DFT results

rhombohedral GdBiTe3 (space group R3m, No. 160) by r2SCAN+rVV10 → electrons' distance to the next band at their edge 0.26 eV, holes' least distance to the next band, among the states near their edge 0.11 eV, hole mass in the lightest direction 0.64 mₑ, hole mass in the heaviest direction 0.68 mₑ, distance from the holes' edge to the other spin's 0.06 eV, holes' distance to the next band at their edge 0.19 eV